First-principles data

hexagonal STi2 in P63/mmc, #194, on the lattice of Ti2Se; optB88-vdW; lowest optical phonon at the zone centre (negative if imaginary): 106.3 cm⁻¹
orthorhombic Ag2Se3Ti in Imm2, #44; GGA-PBEsol; lowest optical phonon at the zone centre (negative if imaginary): 31.70 cm⁻¹
monoclinic AlGa2InSb4 in C2/m, #12; MACE-MPA-0 (machine-learned potential); lowest optical phonon at the zone centre (negative if imaginary): 43.84 cm⁻¹
CaIr2SiGe in I4mm, +2% biaxial strain in the (100) plane; r²SCAN; lowest optical phonon at the zone centre (negative if imaginary): 118.2 cm⁻¹
Cd3Zn2Te5 in R3m, +1.5% uniaxial strain along [11-20]; GGA-PBEsol; lowest optical phonon at the zone centre (negative if imaginary): 22.11 cm⁻¹
ZrS2 in P21/m; r²SCAN; lowest optical phonon at the zone centre (negative if imaginary): 112.1 cm⁻¹; mean lattice thermal conductivity at 300 K: 9.476 W/(m K); mean lattice thermal conductivity at 300 K with a single isotope of each element: 9.702 W/(m K) [lab value: ZrS2 (P-3m1): thermal conductivity = 2.22 W/(m K)]
tetragonal NbPd in P4/nmm, #129; HSE; lowest optical phonon at the zone centre (negative if imaginary): 142.2 cm⁻¹
VS2 in R3m, -2.4% uniaxial strain along [1-100]; HSE06+D3(BJ); lowest optical phonon at the zone centre (negative if imaginary): 240.5 cm⁻¹
tetragonal Ir5Ni in P4/mmm, #123, -2% biaxial strain in the (110) plane; SevenNet-0 (machine-learned potential); lowest optical phonon at the zone centre (negative if imaginary): 44.24 cm⁻¹
tetragonal Al2As2InP in I-4m2, #119; GGA-PBEsol; lowest optical phonon at the zone centre (negative if imaginary): 62.14 cm⁻¹
trigonal Al2BaO6Sn in P-3m1, #164; SevenNet-0+D3(BJ) (machine-learned potential); lowest optical phonon at the zone centre (negative if imaginary): 77.88 cm⁻¹
Y3PdAg2 in P4/mmm, on the lattice of Y3PdZn2; PET-OMat-S (machine-learned potential); lowest optical phonon at the zone centre (negative if imaginary): 58.10 cm⁻¹
trigonal CaGeHIn in P3m1, #156; HSE; lowest optical phonon at the zone centre (negative if imaginary): 120.4 cm⁻¹
cubic AgBaH6Ir in F-43m, #216, on the lattice of NaBaIrH6; r²SCAN; lowest optical phonon at the zone centre (negative if imaginary): -41.06 cm⁻¹; mean electronic relative permittivity: 4.399; long-wavelength refractive index (mean over directions): 2.098; birefringence (extraordinary less ordinary index): 0.000
orthorhombic AsNbPTa in Pmm2, #25, -3% biaxial strain in the (001) plane; r²SCAN; lowest optical phonon at the zone centre (negative if imaginary): 67.92 cm⁻¹
hexagonal Hf3ScZr2 in P-62m, #189; HSE; lowest optical phonon at the zone centre (negative if imaginary): 99.00 cm⁻¹
wurtz-stannite AgCd2GaSe4; MACE-MPA-0 (machine-learned potential); lowest optical phonon at the zone centre (negative if imaginary): 31.50 cm⁻¹
tetragonal Nb4Ru in I4/m, #87; PET-MAD-S 1.6 (machine-learned potential); lowest optical phonon at the zone centre (negative if imaginary): 126.3 cm⁻¹
rhombohedral MoO6Zn3 in R3, #146, +2% biaxial strain in the (0001) plane; r²SCAN+D3(BJ)-ATM; lowest optical phonon at the zone centre (negative if imaginary): 61.61 cm⁻¹; mean electronic relative permittivity: 5.254; long-wavelength refractive index (mean over directions): 2.292; birefringence (extraordinary less ordinary index): -0.154
tetragonal As4GeHg2Si in I-4, #82, +1% uniaxial strain along [001]; PET-OMat-S (machine-learned potential); lowest optical phonon at the zone centre (negative if imaginary): 23.29 cm⁻¹
trigonal HgMg4Te6Zn in P3m1, #156; r²SCAN; lowest optical phonon at the zone centre (negative if imaginary): 18.26 cm⁻¹
trigonal Ga5InN6 in P3m1, #156; r²SCAN; lowest optical phonon at the zone centre (negative if imaginary): 62.87 cm⁻¹; mean lattice thermal conductivity at 300 K: 92.03 W/(m K); lattice thermal conductivity across the c axis at 300 K: 113.3 W/(m K); mean lattice thermal conductivity at 300 K with a single isotope of each element: 107.0 W/(m K)
PtCuAl2 in Cm; GGA-PBEsol; lowest optical phonon at the zone centre (negative if imaginary): 121.3 cm⁻¹
rhombohedral GaN7Sc6 in R-3, #148; PET-OMat-S (machine-learned potential); lowest optical phonon at the zone centre (negative if imaginary): 117.2 cm⁻¹; mean lattice thermal conductivity at 300 K: 5.702 W/(m K); lattice thermal conductivity across the c axis at 300 K: 5.618 W/(m K); lattice thermal conductivity along the c axis at 300 K: 5.871 W/(m K); mean lattice thermal conductivity at 300 K with a single isotope of each element: 5.706 W/(m K)